First-principles data

Formula & System & Method & Remark & ¹⁷O quadrupolar coupling constant C_Q [MHz] \\
\hline
InGaZnO$_{4}$ (amorphous, low density, 5.53 g/cm³) & O atom (bonded to 1 In, 2 Ga and 1 Zn; 3.66 Å from the defect) at an O vacancy (charge 0; the missing O was bonded to 1 Ga and 3 Zn; nearest metals Zn at 1.7 Å, Ga at 1.8 Å, Zn at 2.2 Å, Zn at 3.3 Å and Zn at 3.5 Å) & LAK on r2SCAN geometries & such values missed their lab check; a learned potential made the glass & -2.67 \\